r²SCAN+U gives Fe32O35 in P1, no. 1 an energy of formation of -1.46 eV/atom.

r²SCAN gives Sr3Rh4Sn4 in I-43m, no. 217 an energy of formation of -0.70 eV/atom.

r²SCAN predicts that Al15Sn8MoO32 in P1, no. 1 has an energy of formation of -2.57 eV/atom.

r²SCAN predicts that TmCu2Si2 in I4/mmm, no. 139 has an energy of formation of -0.61 eV/atom.

HSE06+D3 gives Ag2In2Te3S in C2, no. 5 an energy of formation of -0.34 eV/atom.

r²SCAN+rVV10 gives Ba3ZnO4 in R-3c, no. 167 an energy of formation of -2.57 eV/atom.

r²SCAN predicts that Ti3NbO in Pm-3m has an energy of formation of -1.15 eV/atom.

r²SCAN predicts that spinel ZnCo2O4 has an energy of formation of -1.50 eV/atom.

r²SCAN+rVV10 predicts that ScAl3N4 in Amm2, no. 38 has an energy of formation of -1.61 eV/atom.

HSE06+D3 gives Cd2GeS4 in I-42m, no. 121 an energy of formation of -0.60 eV/atom.

r²SCAN gives GaHf6N4 in Cmcm an energy of formation of -1.50 eV/atom.

r²SCAN gives Ba2LaBiO6 in C2/m an energy of formation of -2.60 eV/atom.

r²SCAN predicts that Zr7Pt10H in Cmce, no. 64 (spin polarization neglected) has an energy of formation of -1.11 eV/atom.

r²SCAN+rVV10 gives Tl2Hg3Te4 in C2/c, no. 15 an energy of formation of -0.24 eV/atom.

rev-vdW-DF2 gives LaAsOS2 in P4/nmm, no. 129 an energy of formation of -1.69 eV/atom.

r²SCAN+D4 predicts that CuPt2Te6 in P-31m, no. 162 has an energy of formation of -0.29 eV/atom.

r²SCAN+rVV10 gives CdAlAsTe in R3m an energy of formation of -0.45 eV/atom.

r²SCAN predicts that BaCa2I6 in P-31m, no. 162 has an energy of formation of -1.91 eV/atom.

r²SCAN gives TaRh7 in P4/mmm an energy of formation of -0.29 eV/atom.

HSEsol predicts that BaCa7Sn4Se16 in C2/m, no. 12 has an energy of formation of -1.40 eV/atom.

r²SCAN gives CaPd4As2 in P4_2/mnm, no. 136 an energy of formation of -0.70 eV/atom.

r²SCANh gives LuBi24Ga7O48 in Cm, no. 8 an energy of formation of -1.44 eV/atom.

r²SCAN predicts that RaSr11V24O72 in Pm, no. 6 has an energy of formation of -2.81 eV/atom.

r²SCAN+rVV10 gives HfZn in Pm-3m, no. 221 an energy of formation of -0.24 eV/atom.

HSE06 predicts that HfGeO4 in I4_1/amd, no. 141 has an energy of formation of -2.67 eV/atom.

r²SCAN gives V5Au in Cmmm an energy of formation of -0.06 eV/atom.

As measured, ZrPt (Cmcm) has a formation enthalpy of -190 kJ/mol. r²SCAN+rVV10 predicts that B33 ZrPt has an energy of formation of -1.19 eV/atom.

r²SCAN predicts that Th2Re2Si2C in C2/m, no. 12 has an energy of formation of -0.66 eV/atom.

r²SCAN gives Pt2As2N in P-3m1 an energy of formation of 0.03 eV/atom.

r²SCAN gives Hf2C in P-3m1, no. 164 an energy of formation of -0.74 eV/atom.

PBE0 gives Y3IrO6 in R-3, no. 148 an energy of formation of -2.96 eV/atom.

r²SCAN predicts that Sc7Hf16VN16 in Fmmm, no. 69 has an energy of formation of -1.55 eV/atom.